r2SCAN+rVV10 predicts that atomic sulfur (one atom) on free-standing pristine ML 1H-MoS₂ (at the top of the permeation barrier) (remark: bonds of the sheet break open; the guest pulls one of the sheet's atoms from its place; changing places with one of the sheet's atoms may be far easier) has a distance from the centre plane of the sheet of 0.00 angstrom, a Bader effective charge of S of -0.46 e, a local magnetic moment of S (PAW sphere) of 0.00 Bohr magnetons, a shortest distance from the guest S to the sheet's S of 2.22 Å, a minimum S(guest)–Mo(sheet) distance of 2.23 angstrom and a largest shift in position of a sheet atom of 0.75 angstrom.

r2SCAN+rVV10 gives atomic silicon (one atom) on free-standing pristine ML 1H-WSe₂ (at the landing position) a distance from the centre plane of the sheet of 3.99 angstrom, a Bader effective charge of Si of 0.25 e, a local magnetic moment of Si (PAW sphere) of 0.45 Bohr magnetons, a minimum Si(guest)–Se(sheet) distance of 2.36 angstrom, a largest shift in position of a sheet atom of 0.04 angstrom and a total spin magnetic moment of 2 Bohr magnetons.

r2SCAN+rVV10 gives one Nb atom on free-standing monolayer 1T-HfS2 with two S vacancies, one in each face and as close as they can be (at the transition state for passing through) an absolute out-of-plane displacement from the sheet mid-plane of 0.17 angstrom, a Q_B(Nb) of 0.32 e, a distance of closest approach between Nb and S atoms of 2.51 angstrom, a distance of closest approach between Nb and Hf atoms of 2.66 angstrom and a deformation energy, E_def, of the 2D sheet of 1.61 eV.

r2SCAN+rVV10 predicts that one calcium atom on an unsupported 1T-SnS₂ monolayer with two sulfur vacancies, one on each side, at the closest possible distance (at the transition state for crossing the sheet) has an absolute out-of-plane displacement from the sheet mid-plane of 0.29 angstrom, a Q_B(Ca) of 1.47 e, a site-projected moment of Ca (Hirshfeld scheme) of 0.00 Bohr magnetons, a total magnetic moment of 0.0 Bohr magnetons, a distance of closest approach between Ca and S atoms of 2.63 angstrom and a distance of closest approach between Ca and Sn atoms of 3.15 angstrom.